Computed values

crystal & system & theory & remark & q$_{IAO}$(As) in the ground state [e] \\
\hline
Al$_{2}$O$_{3}$/In$_{0.5}$Ga$_{0.5}$As(001) stack (As-terminated substrate) & As atom (bonded to 1 As at 2.47 Å, 1 Ga at 2.51 Å and 2 In at 2.65 to 2.68 Å; bonded to the added As; 6.8 Å into the In0.5Ga0.5As from the interface) at As on Ga's site with added H (charge +1; 8.8 Å into the In0.5Ga0.5As from the interface) in a stack & HSE & one small model of the interface; the alloy is an ordered stand-in & -0.10 \\